First-principles data

## C4H10N3O5P (P-1)
r2SCAN+rVV10 results
shear modulus: 6.4 GPa
elastic modulus: 17.2 GPa
Poisson's ratio: 0.35
ρ_calc: 1.67 g/cc
incompressibility K: 17.4 GPa
universal anisotropy factor AU: 2.4

## W₃VP₈ (Cm)
DFT (r2SCAN) results
mean atomic volume: 14 Å^3/atom

## Cu₃Pd₄Sb₂ (C2/m)
DFT (r2SCAN) results
Pd 4d partial density of states at the Fermi level per eV per Pd atom: 0.31
Cu 3d partial density of states at the Fermi level per eV per Cu atom: 0.13
Sb 5s partial density of states at the Fermi level per eV per Sb atom: 0.098
Sb 5p partial density of states at the Fermi level per eV per Sb atom: 0.54

## CuSrSbOSe₂ (P2₁/m)
r2SCAN+SOC results
valence-band spin splitting Δv: 0.00 meV
valence-band linear Rashba/Dresselhaus spin-splitting coefficient: 0.00 eV Å
SOC-induced conduction-band spin splitting: 0.00 meV
spin-splitting parameter α of the conduction band: 0.00 eV Å

## TiZr₂NaF₁₁ (C2/m)
r2SCAN+U results
paramagnetic Curie temperature θp: -0.046 K

## Cu₂CaCs₃F₉ (C2)
r2SCAN+U results
mean atomic volume: 17 Å^3/atom

## CuHf₆Te₂ (P6̄2m)
DFT (r2SCAN) results
ε″ (interband, 3 eV): 13
ε″ (interband, 5 eV): 9.6

## La₂PH₂I (P3̄m1)
DFT (r2SCAN) results
energy above hull (E_hull): 2 meV per atom
cohesive energy (E_coh): 4.22 eV per atom
ρ_calc: 5.60 g/cc
energy of formation including the spin-orbit interaction: -1.351 eV per atom